First-principles data

SrAg2CoF8 (P1) | HSE | calculated E<sub>gap</sub> 2.14 eV